{"compound": "GaP", "system": "Cd–Cd defect pair (Cd_Ga–Cd_Ga), charge -1, spin 1/2, about C2v symmetry, nucleus: P with 4 Ga at 2.35 to 2.36 Å, 6.61 Å from the atom with the most spin, mean of 4 alike", "method": "r²SCAN on HSE06 geometries", "remark": "the isotropic part lacks core polarization", "isotropic component of the phosphorus-31 hyperfine tensor [MHz]": 10.4, "³¹P anisotropic hyperfine coupling constant b (A∥ = a + 2b) [MHz]": 5.90}
{"compound": "zinc-blende InP", "space_group": "F-43m", "system": "As on In's site, charge +1, spin 1/2, about Td symmetry, nucleus: P with 1 As at 2.47 Å and 3 In at 2.60 Å, with the most spin, mean of 4 alike", "method": "PBEsol on HSE06 geometries", "remark": "the isotropic part lacks core polarization; in a test radical the isotropic part was over 25% off the all-electron value", "isotropic component of the phosphorus-31 hyperfine tensor [MHz]": 199, "³¹P anisotropic hyperfine coupling constant b (A∥ = a + 2b) [MHz]": 46.9}